At the SevenNet-0 (machine-learned potential) level, CuCoTi2 in P4/mmm, #123 (under biaxial strain of -1% in the (100) plane) shows a volume of 14 Å³ per atom. At the r²SCAN level, AgLiCl2 in R-3m, #166 (under uniaxial strain of -3% in the [0001] direction, other dimensions fixed) shows a mean distance to the nearest neighbour of 2.611 Å, a shortest distance from Ag to its first shell of neighbours of 2.740 Å and a longest distance from Ag to its first shell of neighbours of 2.740 Å. According to PW91, ordered Hf0.5Zr0.5N in C2/m, #12 ([010] axis strained uniaxially by -3.6%) has a theoretical band gap of 0.0 eV. At the revPBE level, V4MoCAs4 in P3m1 shows a theoretical band gap of 0.0 eV. According to GGA-PBE, ordered Sn0.5Ge0.5Pb3 in P-42m, #111 has a volume of 40 Å³ per atom. According to GW (G0W0 from PBE), Mo3WS6Se2 in Pm, #6 has a theoretical band gap of 1.3 eV. At the GGA-PBE level, Hf2BiKO6 in Amm2, #38 shows a theoretical band gap of 3.2 eV. According to HSE, TiZrCa2O6 in P4/mmm, #123 has a theoretical smallest direct gap of 4.042 eV. According to GGA-PBE, WO3 in Cmcm, #63 (strained +1.5% in shear between [001] and [100]) has a lowest optical phonon at the zone centre (negative if imaginary) of 68.70 cm⁻¹. Experiment gives unstrained GaInO3 (β-Ga2O3 type, C2/m) a band gap of 3.3 eV (approximate). At the r²SCAN+rVV10 level, hexagonal GaInO3 (under uniaxial strain of +3% in the [0001] direction, other dimensions fixed) shows a theoretical smallest direct gap of 2.118 eV. According to r²SCAN, Al2ZrO5 in Cmcm (+3% biaxial strain in the (001) plane, other dimensions held) has an electron effective mass of 1.37 electron masses. At the PET-OMAD-S (machine-learned potential) level, NiCo3Si8 in C2/m, #12 ([010] axis strained uniaxially by +1%) shows an energy relative to the unstrained cell of 0.854 meV/atom and a uniaxial stress, positive in tension of 2.233 GPa. At the GGA-PBEsol level, CdAg2Li in Fm-3m, #225 (at the lattice parameters of ScAg2Cd) (remark: without LO-TO splitting) shows a highest zone-center phonon of 272 cm⁻¹. According to PET-MAD-S 1.6 (machine-learned potential), HgCdSTe in Pmm2, #25 has a bulk modulus of 46 GPa. At the PBE+D3(BJ) level, ZrHfS2TeSe in Pm, #6 (under biaxial strain of -3.6% in the (001) plane) shows a longest distance from S to its first shell of neighbours of 2.549 Å and a strain normal to the (001) plane of 1.638 %. According to HSE06@PBE, AlB5P6 in Cm, #8 ([100] axis strained uniaxially by -1.6%) has a theoretical smallest direct gap of 2.122 eV.